Compound & System & Theory & Remark & Result \\
\hline
HF/anatase-TiO$_2$(101) (coverage 5.2 nm⁻², clean starting surface) & periodic surface cell, 1.16 nm² in area & r2SCAN+rVV10 & from a provisional projection & mean F-Ti ICOHP (added F bonded to 1 Ti) -5.79 eV; mean F-Ti bond order ICOBI (added F bonded to 1 Ti) 0.84 \\
gas-phase DEA reaction GeOF$_2$ + e⁻ → GeF$_2$⁻ + O & - & r2SCAN-D4//ωB97X-D3(BJ) & not checked against measurements & thermochemical threshold energy at 0 K 2.19 eV \\